DFT results

Crystal	Space group	System	Method	Remark	Maximum zone-center phonon frequency (no LO-TO splitting) [cm⁻¹]
Lu1 Rb1 S2	P6₃/mmc	-	SOGGA	without LO-TO splitting	289
C2 Zr3	P3̄m1	+0.75% biaxial strain in the (11-20) plane	DFT (PBEsol)	without LO-TO splitting	571
Ir1 Li1 P1 Sc1	F4̄3m	-	DFT (PBEsol)	without LO-TO splitting	402
Al2 Co3 Hf1	P4/mmm	-	HSE06 hybrid DFT	without LO-TO splitting	402
Mg3Nb2O8	C2/m	-	DFT (PBEsol)	without LO-TO splitting	841
In2 Li1 Na1 Se4	I4̄	-	DFT (PBEsol)	without LO-TO splitting	291
MgZnO2	P-6m2	at 1.5 GPa	DFT (PBEsol)	without LO-TO splitting	516
Ca6HfO8	Fm-3m	-	DFT (PBEsol)	without LO-TO splitting	606